Within DFT (PBEsol), intermetallic MoPt5 in #189 (remark: doubtful) is found to have a ρ_0λ along c of 14.58 10⁻¹⁶ Ω m².

Sb2AlP2As in P-3m1 was studied in DFT (PBEsol), where its ρ_0λ along c equals 12.18 10⁻¹⁶ Ω m², its ν_VRH equals 0.297, its longitudinal wave speed c_L in a polycrystal equals 5.059 km/s, its transverse wave speed c_T in a polycrystalline solid equals 2.718 km/s and its Debye temperature from elastic constants equals 330.8 K.

Within r2SCAN meta-GGA, the hafnium vanadium silicide HfVSi in #129 is found to have a ρ_0λ along c of 32.04 10⁻¹⁶ Ω m².

intermetallic TiNbCu2 in #123 (on the lattice of TiNbZn2) was studied in r2SCAN meta-GGA (remark: doubtful), where its ρ_0λ along c equals 10.62 10⁻¹⁶ Ω m².

Within r2SCAN meta-GGA, the vanadium tungsten nitride VW2N3 in #155 is found to have a ρ_0λ along c of 6.084 10⁻¹⁶ Ω m².

Within DFT (PBEsol), intermetallic La2RuZn3 in #166 is found to have a ρ_0λ along c of 12.80 10⁻¹⁶ Ω m².

Within r2SCAN meta-GGA, the titanium germanide TiGe in #123 is found to have a ρ_0λ along c of 14.34 10⁻¹⁶ Ω m².

Within DFT (PBEsol), intermetallic W2Al in #140 (on the lattice of Nb2Al) is found to have a ρ_0λ along c of 9.961 10⁻¹⁶ Ω m².

hcp In in P63/mmc was studied in BEEF-vdW, where its ρ_0λ along c equals 6.278 10⁻¹⁶ Ω m².

intermetallic Ti2TaMo3 in #99 was studied in DFT (PBEsol), where its ρ_0λ along c equals 15.36 10⁻¹⁶ Ω m².

Within r2SCAN meta-GGA, intermetallic Cd4ZnGa in #123 is found to have a ρ_0λ along c of 9.425 10⁻¹⁶ Ω m².

intermetallic SrAl2 in #141 (on the lattice of SrZn2) was studied in DFT (PBEsol), where its ρ_0λ along c equals 15.91 10⁻¹⁶ Ω m².

the lanthanum cobalt germanide LaCo2Ge2 in #139 was studied in DFT (PBEsol), where its ρ_0λ along c equals 8.743 10⁻¹⁶ Ω m².

Within DFT (PBEsol), intermetallic CaLu2Ru in #123 (on the lattice of CaY2Ru) is found to have a ρ_0λ along c of 15.79 10⁻¹⁶ Ω m².

Hf2NbC2N in #107 (on the lattice of Hf2ZrC2N) was studied in DFT (PBEsol), where its ρ_0λ along c equals 17.53 10⁻¹⁶ Ω m².

the yttrium platinum silicide Y2Pt3Si in #166 (on the lattice of Y2Rh3Si) was studied in r2SCAN meta-GGA, where its ρ_0λ along c equals 8.528 10⁻¹⁶ Ω m².